Compound; Symmetry; System; Theory; Remark; Result
Ga2O3 (amorphous); -; "14 O atoms (those within 4 Å of the defect) at an O vacancy (charge +2; the missing O was bonded to 3 Ga; nearest metals Ga at 1.9 Å, Ga at 1.9 Å, Ga at 2.0 Å, Ga at 3.1 Å and Ga at 3.2 Å)"; DFT-r2SCAN; "not checked against measurements; a learned potential made the glass; without the cell's charged background, about 0.2 eV higher per unit of positive charge"; initial-state contribution to the mean oxygen 1s binding-energy shift from the same atoms in the absence of the defect 0.21 eV
In_Al near the a-Al2O3/a-InGaZnO4 interface; -; within a-Al2O3, 1.4 Å beyond interface 2, first shell of 4 O; DFT-HSE06; "one site in one model; shallow levels aren't counted"; q for E_VBM ≤ EF ≤ E_CBM in a-InGaZnO4 0.00 e
surface-hydroxylated α-Al2O3(0001) with bridge-bonded OH at an areal density of 15.3 nm⁻²; -; "band of the antisymmetric Hf-O stretch of OH bonded to Hf (mixed with the bend of OH bonded to Hf; the higher in wavenumber of 2 such; one mode per cell) at the reacting site before the step O-H* + O-Hf(OH)3* → (O)2Hf(OH)2* + H2O (earlier: HfCl4 binds at O-H and loses Cl as HCl, then H2O replaces the grafted group's Cl with OH, releasing HCl (three times)), in-plane cell area of 1.4 nm²"; r2SCAN+rVV10; -; "average length of the bonds undergoing the stretching vibration 1.995 Å; longitudinal Cartesian force constant between the bonded atoms 15.8 eV/Å²; contribution of the assigned motion to the band 41 %"
BN; F-43m; N on B's site, net spin 1 μB at charge +1 and 0 μB at charge 0; r2SCAN + one-dimensional multiphonon theory with HSE06 coupling; "depends on where the coupling is taken; such values missed their lab check badly, and real capture can be far faster"; hole capture cross section by direct multiphonon emission at room temperature for the defect in charge state 0 2.3e-20 cm²
α-cristobalite SiO2(101) with 4.9 single silanols per nm²; -; "reaction O-SiH3* + glycol → O-SiH2(OCH2CH2OH)* + H2 (co-reactant's ligand exchange; following O-H* + SiH3(NiPr2) → O-SiH3* + HNiPr2; the grafted Si is bonded to one O of the surface), 1.63 nm² cell"; transition-state theory on HSE06-D3(BJ)//r2SCAN+rVV10 with a CCSD(T) cluster correction; "r2SCAN+rVV10 missed its lab check on barriers; a higher saddle may lie on the way"; "log10 of the gas-surface reaction rate per available site (s⁻¹) at a reactant partial pressure of 1 Torr and 100 °C -10.5; log10 of the gas-surface reaction rate per available site (s⁻¹) at a reactant partial pressure of 1 Torr and 200 °C -8.6; log10 of the gas-surface reaction rate per available site (s⁻¹) at a reactant partial pressure of 1 Torr and 300 °C -7.4; log10 of the gas-surface reaction rate per available site (s⁻¹) at a reactant partial pressure of 1 Torr and 400 °C -6.5; decadic logarithm of the unimolecular rate constant (s⁻¹) for reaction of the adsorbed complex at 100 °C -9.2; decadic logarithm of the unimolecular rate constant (s⁻¹) for reaction of the adsorbed complex at 200 °C -4.7"
aqueous Mo-O scission with F⁻ as the etching species (MoO2(OH)-OMoO2OH cluster for MoO3); -; 1 M etchant, no further explicit water, pathway beginning with the metal binding the incoming group; r2SCAN-D4/SMD//B3LYP-D4; "this method missed its lab check; the change with temperature is unreliable; the vibrations don't confirm a saddle; the metal has fewer neighbors than in many solids, so may react far more easily than its film; the metal may hold too few waters; with so few waters the barrier may be far off; ωB97M-V's barriers on metals are below measured ones; forms with a further bridge, which can be much lower, were left out"; log10(k_Eyring/s⁻¹) per bond at 80 °C with 1 mol/L etchant 9.9
Ge:Mg (Fd-3m, [Mg] = 6.8×10²⁰ cm⁻³, 1.56% of Ge sites); -; neutral dopants arranged periodically, fixed undoped r2SCAN cell, without spin-orbit interaction, Ec evaluated at L; LAK on r2SCAN geometries; the same calculation in HSE06 missed its lab check; "calculated hole-induced band gap change in the pristine host (jellium model, equal carrier density) 0.007 eV; shift of the absorption edge to higher energy in the dopant-free host with the same number of holes in jellium 0.859 eV; hole effective mass from the plasma frequency (undoped host in jellium, same p) 0.329 mₑ; unscreened plasma energy of the undoped host at the same hole concentration with a jellium background 2.39 eV"
anatase-phase TiO2 in which 1 La and 1 P replace Ti atoms in a cell of 16 formula units; -; lowest-energy configuration found, relaxed to zero stress, space group P1, parent anatase axes with a ≤ b, single domain at 0 K and constant strain; DFT-PBEsol; "the same calculation in r2SCAN+rVV10 missed its lab check; the cell is polar, so this may be a frozen ferroelectric's response"; "lowest principal static dielectric constant 26.5; middle eigenvalue of the static dielectric tensor 47.6; static dielectric constant κ along the highest-permittivity principal axis 56.3"
grain-boundary N in fcc Cu (Σ19 symmetric tilt, (331) plane, [1-10] axis); -; 1.11 nm² per solute atom; DFT-PBEsol; the same calculation in r2SCAN missed its lab check; E_seg at the most stable segregation site, relative to an interstitial site in bulk Cu (negative if bound) -0.74 eV
bare iridium (111) substrate; -; band of the Ir-O stretch of O bonded to Ir and Mo (2 modes per cell) at the reacting site before the step MoO2Cl* → MoO2* + Cl* (earlier: MoO2Cl2 dissociates at its bond to Cl), in-plane cell area of 1.0 nm²; r2SCAN+rVV10; such values missed their lab check in r2SCAN+rVV10; harmonic freq. (intensity-weighted avg.) 369 1/cm
hexagonal La2O3; -; H(i)-Zr(La) associate, charge +2, C1 symmetry, local vibrational mode: the 3rd highest of 3 found about its light atoms, a bend or wag of H across its bond to O; DFT-r2SCAN; "the structure may be metastable in r2SCAN; further local modes may be missing"; "mode frequency (harmonic) 905 1/cm; ω_harm (defect H → D) 655 1/cm"
CH3CHCH2 adsorbed on Al/Cu-terminated θ-CuAl2(101); -; -; RPBE//rev-vdW-DF2; the same calculation in rev-vdW-DF2 missed its lab check; "Ead (negative = bound) 0.34 eV; formation energy ΔEf with respect to gaseous CH4 and H2 3.38 eV"
Ta; Im-3m; Ar migration by the interstitial mechanism, at the highest saddle for diffusion in three dimensions, Ar next to 4 Ta; DFT-r2SCAN; -; "net Bader charge of argon -0.60 e; volume of the Ar atom's Bader basin 13.8 Å³"
GaN(10-10), with one NH2 on each top Ga and one H on each top N; -; band of the symmetric N-H stretch of weakly hydrogen-bonded NH2 bonded to Ga (4 modes per cell) at the reacting site before the step N-H* + HfCl4 → N-HfCl3* + HCl, 1.0 nm² cell; r2SCAN+rVV10; rough for a hydrogen-bonded group; anharmonic frequency (Morse estimate) 3225 1/cm
N_2O≡Si• dangling bond with added S, near the Si4O5N2/Si(001) interface; -; 1.9 Å from interface 1 on the amorphous Si4O5N2 side; DFT-HSE06; one site in one model; "net spin magnetic moment in charge state 0 1 μ_B; shortest bond distance from the S atom, to a neighbouring Si, charge state 0 2.104 Å; IAO charge of the S atom, charge state 0 -0.22 e; Hirshfeld spin population of the most spin-polarized atom, S, charge state 0 0.80 μ_B"
amorphous In-Ga-Zn oxide (In:Ga:Zn = 1:2:1); -; "Ga atom (bonded to 3 O; to 4 O without the defect; 2.36 Å from the defect) at an O vacancy holding one H (charge +1; as H on metal; the missing O was bonded to 1 In and 2 Ga; nearest metals Ga at 1.9 Å, In at 2.1 Å, Ga at 2.4 Å, Zn at 2.8 Å and In at 3.6 Å)"; DFT-r2SCAN; "not checked against measurements; a learned potential made the glass; without the cell's charged background, about 0.2 eV higher per unit of positive charge; with the core hole its sign may differ"; "initial-state chemical shift of the Ga 1s binding energy from its mean in the defect-free film 0.97 eV; Ga 1s binding energy shift in the initial-state approximation, relative to the same atom without the defect 0.87 eV"
In_i near the a-HfO2/a-In3GaZn2O8 interface; -; 1.0 Å into the amorphous HfO2 from interface 1, bonded to 4 O at charge +3, bonded to 1 In + 3 O at charge +1; DFT-HSE06; "one site in one model; includes a wider rearrangement of the stack; not converged with the cell's size; this method missed its lab check; includes rebonding"; configuration coordinate displacement ΔQ for the +3/+1 transition 18.3 amu^½ Å
surface reaction Si2H6* + Br* ⟶ SiH3SiH2* + HBr* over Si-terminated TaSi2(10-12) with 7.9 nm⁻² of preadsorbed Br; -; in-plane cell area 1.53 nm²; RPBE//rev-vdW-DF2; "the surface itself rearranges; an adsorbed state may be short-lived; the layer has a lower arrangement that the search missed; the barrier may be too high, as the path starts above the reactants' lowest state; the layer rearranges into a higher form than its reference, and a lower one may exist; may include a further rebuilding of the surface"; reverse activation barrier from the separately adsorbed products 1.63 eV
hydroxylated monoclinic ZrO2(-111), with 4.5 bridging OH per nm²; -; S atom (bonded to 3 O and C) of intact adsorbed MeSO3H, coverage 0.75 per nm²; PBEsol ΔSCF on r2SCAN+rVV10 geometries; "its lab check passed, but had no case like this; at best metastable, as a reacted form is lower; a bond of the surface opens"; S 2p3/2 binding energy (referenced to the vacuum level of the adsorbate-free surface, calibrated to one measured line) 173.20 eV
formation of Ti(CH3)Cl2 and CH3Cl from Ti(CH3)Cl3 and CH3 via gas-phase abstraction; -; -; CCSD(T)//ωB97X-D3(BJ); "the same calculation in ωB97M-V missed its lab check on activation energies; its basis overbinds saddles with such heavy atoms, so the barrier is probably too low"; activation enthalpy at 298 K relative to the separated reactants on the doublet surface 66.9 kJ/mol
InGaAs2; -; recoil event initiated on the arsenic sublattice, zinc blende, CuAu-type order, NN shell 2 Ga + 2 In, N = 144 atoms, 0 K, recoil direction d = [-1, 0.25, 0.08] at 41° to the nearest bond, impact parameter 1.6 Å w.r.t. the Ga atom 1.9 Å ahead, one trajectory, E_recoil = 17.2 eV; RPBE on r2SCAN geometries; not checked against measurements; total formation energy of the relaxed residual defects 4.81 eV
non-crystalline Ga-Zn oxide of metal composition Ga:Zn = 1:5; -; O atom (bonded to 4 Zn at 1.91 to 2.12 Å), quenched sample no. 4, free of defects; HSE06 on r2SCAN geometries; "such values missed their lab check; a learned potential made the glass; the sign means little, as η is near 1"; oxygen-17 quadrupolar coupling C_Q 1.59 MHz
lone iridium adatom on monolayer MoTe2; -; -; transition-state theory on rev-vdW-DF2; "the same calculation in r2SCAN+rVV10 missed its lab check on barriers; the prefactor is assumed, and may be tenfold off"; "single-path hopping rate in the most favorable direction at 25 °C 2.3e-06 s⁻¹; single-path hopping rate in the most favorable direction at 100 °C 0.015 s⁻¹; single-path hopping rate in the most favorable direction at 250 °C 340 s⁻¹; single-path hopping rate in the most favorable direction at 400 °C 97000 s⁻¹"
zinc-blende SiGe; -; P(Ge)-B(Ge) associate, an ordered alloy, charge 0, Cs symmetry, local vibrational mode: the highest of 10; RPBE at r2SCAN's lattice; -; vibrational wavenumber in the harmonic approximation using a cell with 64 sites and a single k point 627 1/cm